Simulation summary

According to r2SCAN+rVV10, a shorted capacitor of polar (Pca21) Hf0.5Zr0.5O2 (001) between W(110) electrodes (8 cation planes thick, ordered alloy, bcc W strained to fit the film, abrupt single-domain model, polarization counted from cubic fluorite, with 1/2 F added for each outermost cation at its top interface, at the top electrode) (remark: this method missed its lab check; includes any change in the interface's bonding) has an n-type SBH difference between polarization states (away from minus toward the electrode) of -0.78 eV and an effective screening length λ_eff of -0.056 Å.